Computed values

Within HSE06 + one-dimensional multiphonon theory, C_{O} in monoclinic HfO2 (O site type: 3 × Hf at mean 2.08 Å, spin polarization 1 μB at q = +1 and 0 μB at q = 0, metastable minimum used for q = 0) (remark: it has rearranged away from the named sites; one charge is never the lowest (negative U); the carrier changes its orbital on the way; other routes probably dominate; depends on where the coupling is taken; such values missed their lab check badly, and real capture can be far faster) is found to have a direct nonradiative multiphonon electron capture cross section at T = 300 K, initial charge state +1 of 1.8e-18 cm², a direct nonradiative multiphonon electron capture cross section at T = 150 K, initial charge state +1 of 8.4e-19 cm², a direct nonradiative multiphonon electron capture cross section at T = 450 K, initial charge state +1 of 4.5e-18 cm², an electron trapping coefficient at 300 K via direct multiphonon emission, trap charge state +1 prior to capture of 1.7e-11 cm³/s and an E_σ for electron capture near 300 K, initial charge state q = +1 of 0.05 eV. Within r²SCAN + one-dimensional multiphonon theory with HSE06 coupling, Mn_{Si} in 4H-SiC (at the h site of Si, total magnetic moment 2 μ_B for q = +1 and 3 μ_B for q = 0) (remark: from an extrapolated curve; other routes probably dominate; such values missed their lab check badly, and real capture can be far faster) is found to have a direct nonradiative multiphonon electron capture cross section at T = 300 K, initial charge state +1 of 8.2e-20 cm². Ru_{Ga} in hexagonal GaN (total magnetic moment 0 μB for q = +1 and 1 μB for q = 0) was studied in DD-r²SCAN + one-dimensional multiphonon theory with HSE06 coupling (remark: from an extrapolated curve; other routes probably dominate; such values missed their lab check badly, and real capture can be far faster), where its direct nonradiative multiphonon electron capture cross section at T = 300 K, initial charge state +1 equals 1e-16 cm². Hf on In's site next to a vacancy of O in InGaZnO4 (P2/m) (with its cations ordered, on the In site with 6 O neighbours at a mean 2.19 Å and the O site with 1 Ga + 3 In neighbours at a mean 2.15 Å, net spin 1 μB at charge +2 and 0 μB at charge +1, in a metastable form at charge +1) was studied in r²SCAN + one-dimensional multiphonon theory with HSE06 coupling (remark: one charge is never the lowest (negative U); the pair isn't bound at some charges; other routes probably dominate; such values missed their lab check badly, and real capture can be far faster), where its hole-capture cross section of the +1 charge state at 300 K, direct multiphonon process equals 8.8e-23 cm². Within HISS + one-dimensional multiphonon theory with HSE06 coupling, Pt on Hf's site in HfZrO4 (Pc) (net spin 0 μB at charge -2 and 1 μB at charge -3, in a metastable form at charge -3) (remark: one charge is never the lowest (negative U); such values missed their lab check badly, and real capture can be far faster) is found to have a direct nonradiative multiphonon electron capture cross section at T = 300 K, initial charge state -2 of 3.5e-19 cm². Within HISS + one-dimensional multiphonon theory with HSE06 coupling, As_{Si} in β-Si3N4 (total magnetic moment 0 μB for q = +1 and 1 μB for q = 0) (remark: one charge is never the lowest (negative U); other routes probably dominate; depends on where the coupling is taken; such values missed their lab check badly, and real capture can be far faster) is found to have a direct nonradiative multiphonon electron capture cross section at T = 300 K, initial charge state +1 of 5e-15 cm². Within DD-r²SCAN + one-dimensional multiphonon theory with HSE06 coupling, Hg_{Ga} in β-Ga2O3 (C2/m) (Ga sublattice position coordinated by 6 O atoms, mean separation 2.00 Å, total spin magnetization 2 μB (charge state +1), 1 μB (charge state 0)) (remark: the host also self-traps holes; depends on where the coupling is taken; such values missed their lab check badly, and real capture can be far faster) is found to have a hole-capture cross section of the 0 charge state at 300 K, direct multiphonon process of 2.1e-17 cm². Within DD-r²SCAN + one-dimensional multiphonon theory with HSE06 coupling, Rh on Si's site in diamond cubic Si (Fd-3m) (net spin 1 μB at charge 0 and 0 μB at charge -1) (remark: from an extrapolated curve; such values missed their lab check badly, and real capture can be far faster) is found to have a direct nonradiative multiphonon electron capture cross section at T = 300 K, initial charge state 0 of 2.2e-15 cm². Within r²SCAN + one-dimensional multiphonon theory with HSE06 coupling, Be on Al's site next to a vacancy of Al in wurtzite AlN (P63mc) (net spin 1 μB at charge +1 and 0 μB at charge 0, in a metastable form at charge +1) (remark: the same atoms are lower as another defect; may be a broken-symmetry spin state; the spin is unsure; the carrier changes its orbital on the way; from an extrapolated curve; near or past the s-wave limit, so it only shows fast capture; such values missed their lab check badly, and real capture can be far faster) is found to have a hole-capture cross section of the 0 charge state at 300 K, direct multiphonon process of 1e-16 cm². Within HSE06 + one-dimensional multiphonon theory, Mn_{i} in diamond-cubic Ge (total magnetic moment 5 μB for q = +2 and 4 μB for q = +1) (remark: from an extrapolated curve; other routes probably dominate; such values missed their lab check badly, and real capture can be far faster) is found to have a direct nonradiative multiphonon electron capture cross section at T = 300 K, initial charge state +2 of 1.7e-17 cm², a direct nonradiative multiphonon electron capture cross section at T = 150 K, initial charge state +2 of 7e-19 cm², a direct nonradiative multiphonon electron capture cross section at T = 450 K, initial charge state +2 of 7.7e-17 cm², an electron trapping coefficient at 300 K via direct multiphonon emission, trap charge state +2 prior to capture of 4.3e-10 cm³/s and an E_σ for electron capture near 300 K, initial charge state q = +2 of 0.11 eV.